Computed values

Task: estimate the v2-sregTM result for ordered Ti<sub>0.5</sub>Zr<sub>0.5</sub>O<sub>2</sub> [C2/m, #12] ([001] axis strained uniaxially by +3%) (remark: doubtful).
Answer: CBM effective mass 3.54 m0

Task: estimate the DFT-PBEsol result for ScZn<sub>3</sub>AlO<sub>6</sub> [R3m, #160] (P = 4.5 GPa).
Answer: CBM effective mass 0.33 m0

Q: What does DFT-r2SCAN give for BaTiSe<sub>3</sub> [P3m1, #156] (with the lattice vectors of BaTiS<sub>3</sub>)?
A: The CBM effective mass is 0.80 m0.

Q: What does MS1 give for GdCN<sub>2</sub>F [Cmcm, #63]?
A: The CBM effective mass is 1.70 m0.